{"formula": "Ti₂MoWGe₄Si₄", "sg": "#21", "xc": "vdW-DF3-opt2", "N(E) within ~0.4 eV of EF [states/eV per atom]": 0.400}
{"formula": "KRb₃Cl₄F₄", "sg": "#38", "case": "under +3.6% shear between [001] and [100]", "xc": "rev-vdW-DF2", "calculated band gap [eV]": 3.07}